MgTi2H7 [Immm] / r2SCAN / largest atomic magnetic moment 0.53 Bohr magnetons / μ_0M 0.00 T / magnitude of the spin polarisation P at the Fermi energy 0.0 % / E(lowest non-FM order) − E(FM) -9.9 meV per magnetic atom